{"compound": "MnLi4O4", "space_group": "P-1, no. 2", "method": "r2SCAN+U", "volume [Å³ per atom]": 9}
{"compound": "EuBr3·6H2O", "space_group": "P2/c, no. 13", "method": "r2SCAN+rVV10", "bulk over shear modulus": 2.57, "longitudinal sound speed [km/s]": 3.25, "transverse sound speed [km/s]": 1.65, "mean sound speed [km/s]": 1.84, "Debye temperature [K]": 239, "minimum lattice thermal conductivity [W/(m K)]": 0.69}